GLLB-SC predicts that WSSe (space group P-6m2) (+1% biaxial strain in the (0001) plane) has a hole mass (harmonic mean over directions) of 0.737 m_e.